[RPBE ΔSCF on r2SCAN+rVV10 geometries] Ru(0001)-(2×2) with 0.25 ML of O in hcp sites, surface Ru atom (bonded to 9 Ru, and to O of the adsorbate; 1.2 Å below the adsorbate-free surface's top heavy atom) beside intact adsorbed benzaldehyde, θ = 0.99 nm⁻² (remark: its lab check passed, but had no case like this; a bond of the surface opens): Ru 3d5/2 core-level binding energy relative to EF (calibrated against one experimental peak) = 279.93 eV, ΔEB(Ru 3d5/2) relative to the substrate line = -0.06 eV
[DD-RSH-CAM] aluminium nitride, tantalum interstitial defect (Ta(i)) (remark: a lower state may be missing; the guest may have taken a host atom's site; spin-orbit coupling matters here, and is left out; less sure for a partly filled d or f shell; an unsure finite-size correction; a charge may not be stable; this method missed its lab check): (5+/4+) transition level above the valence band = 2.07 eV, (5+/4+) transition level below the conduction band = 4.32 eV
[transition-state theory on rev-vdW-DF2//r2SCAN+rVV10] Si(110) covered by a monolayer of hydrogen (one atom bound to each uppermost Si), MoO2Cl2 adsorbed, cell footprint 1.25 nm², gas pressure set to 10 Pa (remark: not checked against measurements): log10 of the equilibrium fractional coverage by the intact molecule at 250 °C, ignoring reactions = -10.0
[PBE0-D3(BJ)//ωB97X-D3(BJ)] gas-phase ion-pair formation e⁻ + Ta(NEt)Br3 → Ta(NEt)Br2⁺ + Br⁻ + e⁻ (remark: not checked against measurements): Eth (thermochemical, 0 K) = 8.56 eV
[hybrid DFT (HSE06)] chromium tetraboride in Immm, relaxed using the r2SCAN functional, a the shortest axis and c the longest (remark: the lattice has imaginary phonons at 295 K in one or more functionals): vF (Fermi-surface average) = 5.23 ×10⁵ m/s
[DFT (r2SCAN)] a-InGaZnO4 (low density, 5.24 g/cc), H atom (of a hydroxyl; nearest O at 0.996 and 1.60 Å; its O has In at 2.02 Å (which has 4 O), In at 2.12 Å (5 O)) at interstitial H (charge +1; as a hydroxyl; nearest metals Zn at 2.4 Å, In at 2.5 Å, In at 2.7 Å, In at 2.7 Å and Zn at 3.6 Å) (remark: such values missed their lab check, which had only other elements; a learned potential made the glass): C_Q (e²qQ/h) of ²H = 0.198 MHz, asymmetry parameter η of the electric field gradient tensor = 0.10
[r2SCAN with HSE06 band edges] hafnium dioxide in Pca21, titanium interstitial defect (Ti(i)) (remark: a lower state may be missing): zero-phonon line (ZPL) for hole capture at q = +2 = 3.29 eV, dFC (hole capture, initial charge state +2) = 1.29 eV, average phonon energy for hole capture in charge state +2 = 56 meV, classical nonradiative hole-trapping barrier (defect charge +2 before capture) = 0.77 eV, FWHM at 300 K of the luminescence from hole capture by a centre of charge +2 = 0.71 eV
[r2SCAN ΔSCF on r2SCAN+rVV10 geometries] Ir(111)-(2×2) with 0.25 ML of O in fcc sites, surface Ir atom (bonded to 9 Ir, and to Si of the adsorbate; 1.2 Å below the adsorbate-free surface's top heavy atom) beside reacted SiH2 (split into SiH (on Ir and O) and H (on Ir)), θ = 0.98 nm⁻² (remark: its lab check passed, but had no case like this; other products may be lower): Ir 4f7/2 core-level binding energy relative to EF (calibrated against one experimental peak) = 60.50 eV, ΔEB(Ir 4f7/2) relative to the substrate line = -0.31 eV, Ir 4f7/2 CLS in the initial-state approximation, relative to the substrate peak = -0.45 eV, screening component of the substrate-referenced iridium 4f7/2 binding-energy shift = 0.14 eV
[PBE0-D3(BJ)] gas-phase reaction Ir(iPr-amd)(cod) + H2 → IrH(cod) + HiPr-amd, cod: 1,5-cyclooctadiene, iPr-amd: N,N'-diisopropylacetamidinato (remark: not checked against measurements): ΔH_298K for the reaction = 162.0 kJ/mol, ΔS(298 K, 1 bar) for the reaction = 100 J/(mol K)
[HSE06 on r2SCAN geometries] amorphous Ga-Zn-O with Ga:Zn = 1:2, Ga atom (bonded to 5 O; 3.73 Å from the defect) at an O vacancy (charge 0; the missing O was bonded to 2 Ga and 1 Zn; nearest metals Ga at 1.5 Å, Ga at 1.6 Å, Zn at 2.0 Å, Zn at 2.7 Å and Zn at 3.6 Å) (remark: such values missed their lab check; a learned potential made the glass; the sign means little, as η is near 1): C_Q(⁷¹Ga) = 31.8 MHz
[ωB97X-D3(BJ)] encounter complex in the gas-phase protolytic reaction of NbF5 with H2O2 yielding Nb(OOH)F4 and HF, total electron spin 0: entropy relative to the separated reactants at 298 K and 1 bar = -150.3 J/(mol K), total Hirshfeld charge of the reactant 1 fragment = -0.16 e
[DFT (r2SCAN)] zinc(II) oxide, gallium-for-zinc substitution paired with a sodium-for-zinc substitution (Ga(Zn)–Na(Zn)), in the q = 0 charge state (remark: such values missed their lab check, which had only other elements): Zn 2p initial-state CLS (binding-energy scale, perfect-crystal reference) of one atom at a distance of 2.8 Å from the defect centre = 0.07 eV, Zn 2p initial-state CLS (binding-energy scale, perfect-crystal reference) of one atom at a distance of 3.6 Å from the defect centre = -0.18 eV, Zn 2p BE(defective) − BE(pristine), initial state only, 2-atom mean for the lower-valued of 2 kinds of site at 4.3 Å from the defect centre = -0.20 eV, initial-state Zn 2p core-level binding energy shift relative to the pristine crystal, averaged over 3 atoms at 4.3 Å from the defect center (higher value of 2 inequivalent site types at that distance) = 0.23 eV
[DD-PBE0 on HSE06 geometries] gallium(III) arsenide, gallium-site vacancy paired with a hydrogen interstitial defect (V(Ga)–H(i)), charge -1, spin 1/2, about Cs symmetry, nucleus: As with 4 Ga at 2.45 to 2.47 Å, 4.15 Å from the atom with the most spin, mean of 2 alike (remark: probably depends on the cell's size; rough, as it's sensitive to the k-mesh): arsenic-75 quadrupolar coupling constant CQ = 9.31 MHz
[rev-vdW-DF2] decomposition of surface-bound AlCl2 to surface-bound AlCl and chlorine adatom on Mo(111): r(Al···Cl) of the scissile bond in the transition structure = 3.71 angstrom, magnitude of the imaginary vibrational wavenumber at the saddle point, slab kept rigid = 47 cm^-1, net adsorbate charge at the transition state from Bader analysis = -0.43 e, ZPE(TS) − ZPE(reactant state) = -0.01 eV
[transition-state theory on ωB97M-V//PBE0-D3(BJ)] the gas-phase reaction V(NHMe)4 → VH(NHMe)3 + HN=CH2 (remark: not checked against measurements; the saddle lies below the separated products): base-10 logarithm of the high-pressure limiting rate constant (in s⁻¹) at 200 °C = -6.9, base-10 logarithm of the high-pressure limiting rate constant (in s⁻¹) at 300 °C = -3.3, base-10 logarithm of the high-pressure limiting rate constant (in s⁻¹) at 400 °C = -0.8
[DFT (r2SCAN)] 3C-carborundum in F-43m, oxygen-for-carbon substitution (O(C)), lowest formation energy configuration for each q (remark: not checked against measurements): charge-state +1 relaxation volume, Fermi level pinned to the valence band edge = -0.8 Å³, defect relaxation volume in charge state +1 at EF = E_CBM = -1.3 Å³, gradient of formation energy against tensile biaxial strain, (001) plane, charge +1, p-type limit (EF at VBM) = 16 meV/%, dE^f/dε under [110] uniaxial tension, charge state +1, EF = EV = 8 meV/%
[ωB97M-V//ωB97X-D3(BJ)] gas-phase dissociative electron attachment e⁻ + hmds → (CH3)3SiN + SiMe3⁻, parent molecule: bis(trimethylsilyl)aminyl radical (remark: not checked against measurements): Eth (thermochemical, 0 K) = 3.53 eV
[DFT (r2SCAN)] polar orthorhombic (Pca21) ZrO2 with Ba on 3.12% of the cation sites and compensating vacancies on 1.56% of the O sites, (001) layer biaxially strained by -1%, one Zr31BaO63 quasirandom cell, no configurational averaging (remark: not checked against measurements): average clamped static dielectric constant = 25.1, εzz^S (static, z along the film normal) = 27.8, average high-frequency dielectric constant ε∞ = 5.01, static dielectric constant for E ∥ a (long axis), clamped cell = 21.7, clamped static relative permittivity along b = 25.8, static dielectric constant along the polar c axis at fixed strain = 27.8
[HISS] V_O defect in the interface region of Al2O3 on Ge(001), 3.4 Å into the amorphous Al2O3 from interface 2, the lower (001) face of Ge against Al2O3, at a site bonded to 3 Al, Fermi level at the VBM of Ge, against O2 molecules (remark: one site in one model; a nearby site is lower; a lower state of another sort isn't counted; includes a wider rearrangement of the stack; not checked against measurements): ΔHf (q = 0) = 6.80 eV
[DFT (r2SCAN)] metallic rhodium in Fm-3m, Mn_Rh at the (111) intrinsic stacking fault (remark: not checked against measurements): segregation energy at the site closest to the fault plane (negative = bound) = -0.129 eV
[B2GP-PLYP-D3(BJ)//ωB97X-D3(BJ)] the gas-phase dissociative ionization e⁻ + Hf(NMe2)2(OH)2 → Hf(NMe2)(OH)2 + NMe2⁺ + 2 e⁻ (remark: not checked against measurements; a ground state's spin is unsure; the ion is taken intact, though it has a lower isomer): Eth (thermochemical, 0 K) = 12.84 eV
[DD-r2SCAN] germanium, nickel substitutional (Ni(Ge)), μ_tot(q = -1) = 1 μB, μ_tot(q = -2) = 2 μB (remark: the spin is unsure; from an extrapolated curve; such barriers missed their lab check, and real ones can be far lower): hole capture barrier Eb (classical, CCD, initial charge state q = -2) = 0.61 eV
[ωB97M-V//ωB97X-D3(BJ)] gaseous AlHMeCl, name: chlorohydrido(methyl)aluminium: C 2p character of the orbital vacated on vertical ionization = 38 %, Cl 3p character of the orbital vacated on vertical ionization = 26 %, H 1s character of the orbital vacated on vertical ionization = 25 %, Al 3p character of the orbital vacated on vertical ionization = 6 %, rms radius of the orbital vacated by ionization without geometry relaxation = 2.0 angstrom
[HSE06 + one-dimensional multiphonon theory] alpha-quartz silicon dioxide in P3221, copper-for-silicon substitution (Cu(Si)), μ_tot(q = 0) = 3 μB, μ_tot(q = -1) = 2 μB (remark: from an extrapolated curve; near or past the s-wave limit, so it only shows fast capture; depends on where the coupling is taken; such values missed their lab check badly, and real capture can be far faster): direct multiphonon hole capture cross-section at 300 K, charge state -1 = 1.6e-14 cm², direct multiphonon hole capture cross-section at 150 K, charge state -1 = 1.8e-14 cm², direct multiphonon hole capture cross-section at 450 K, charge state -1 = 2e-14 cm², hole capture coefficient Cp at 300 K by direct multiphonon capture, initial charge state -1 = 9.1e-08 cm³/s, thermal activation energy of σp near 300 K, hole capture by the defect in charge state -1 = 0.01 eV